Computed values

Task: estimate the PET-OMAD-S+D3(BJ) (machine-learned potential) result for hexagonal rubidium dichloroiodide [P6$_3$/mmc, no. 194] (remark: without LO-TO splitting).
Answer: highest zone-center phonon 292 cm⁻¹